Calculated properties

Q: What does r2SCAN meta-GGA give for CeNi2 [No. 227]?
A: The permittivity at 633 nm (ε1) is 9.7 and the permittivity at 633 nm (ε2) is 36.